Calculated properties

Task: estimate the r2SCAN+rVV10 result for hexafluoroacetylacetone (enol) adsorbed on α-quartz SiO2(0001) with 9.7 geminal silanols per nm² (coverage 0.70 per nm², intact).
Answer: length of the shortest O-H···O H-bond, measured from the surface H atom to the acceptor 1.74 Å, largest change in C-O bond length on adsorption 0.015 Å, largest C-C bond length change, adsorbed minus free molecule -0.015 Å and largest change in C-F bond length on adsorption 0.012 Å